Computed values

Calculations on Ga2Mg8Zn in C2/m, No. 12 with r²SCAN yield an avg. Bader charge (Mg) of 1.34 e, an avg. Bader charge (Zn) of -3.60 e and an avg. Bader charge (Ga) of -3.54 e.